Calculated properties

Compound & Case & Method & Remark & Reactive chemisorption energy, gas-phase reference (negative = exothermic) [eV] \\
\hline
CH2 on amorphous Al2O3 with 7.2 OH/nm² & coverage 0.90 per nm², reacted: CH3 (with H from the surface, on O) & r2SCAN+rVV10 & not checked against measurements; one small patch, and a learned potential made the glass; the surface is metastable, as it has a lower form; other products may be lower & -3.85 \\
HCl adsorbed on fluorinated hexagonal La2O3(0001), with 15.0 F per nm² & coverage 0.83 per nm², reacted: split into Cl (on La) and H (on F), 1 Cl-H bond opened & r2SCAN+rVV10 & not checked against measurements; one of several forms of this termination; the surface is metastable, as it has a lower form; other products may be lower & -0.58 \\
SiH3(NMe2) adsorbed on Si(100)-(2×1), with one F on each dimer atom & coverage 0.85 per nm², reacted: split into SiC2H8NF (with F from the surface, unbound) and H (on Si), 1 Si-H bond opened & rev-vdW-DF2//r2SCAN+rVV10 & not checked against measurements; other products may be lower & -1.10 \\
BCl3 on p(2×1)-O/W(110), 0.5 ML O in threefold hollows & coverage 0.88 per nm², reacted: split into BCl2 (on O) and Cl (on W), 1 B-Cl bond opened & vdW-DF2 & not checked against measurements; other products may be lower & -1.22 \\
Ta(NMe2)5 adsorbed on β-Si3N4(0001) with 6.0 OH and 6.0 NH per nm² & coverage 0.67 per nm², reacted: TaC10H31N5 (with H from the surface, unbound) & rev-vdW-DF2//r2SCAN+rVV10 & not checked against measurements; the surface is metastable, as it has a lower form; other products may be lower & -1.27 \\
hexafluorobutadiene adsorbed on bare anatase TiO2(101) & coverage 0.86 per nm², reacted: 2 of its F on 1 Ti, rearranged, and in the adsorbate 1 C-C bond formed & ωB97M-V//r2SCAN+rVV10 & not checked against measurements; other products may be lower & -1.20 \\
Hf(NEt2)4 adsorbed on amorphous HfO2 with 6.7 OH per nm² & coverage 0.42 per nm², reacted: HfC16H41N4 (with H from the surface, on O) & RPBE-D3//r2SCAN+rVV10 & not checked against measurements; one small patch, and a learned potential made the glass; other products may be lower & -1.96 \\
NF3 adsorbed on the hydroxylated monoclinic ZrO2 (-111) surface (4.5 bridging OH/nm²) & coverage 0.75 per nm², reacted: split into NO (with O from the surface, unbound) and 3 × F (on Zr), 3 F-N bonds opened & rev-vdW-DF2//r2SCAN+rVV10 & not checked against measurements; other products may be lower & -5.18 \\